crystal; case; theory; remark; result
SiCl2 adsorbed on Ru(0001), with a full layer of H in fcc hollows; coverage 0.99 per nm², intact; rev-vdW-DF2; a bond of the surface opens; shortest adsorbate–surface Si–Ru distance 2.34 angstrom
SiI₂OH/RuSi(110) (CsCl-type, Ru/Si-terminated); -; rev-vdW-DF2; -; "shortest Si-Ru distance (adsorbate Si, surface Ru) 2.31 angstrom; shortest I-Ru distance (adsorbate I, surface Ru) 2.80 angstrom; length of the O–H bond in the adsorbed state 0.97 angstrom; length of the O–Si bond in the adsorbed state 1.65 angstrom; maximum Si-I bond length within the adsorbate 2.79 angstrom"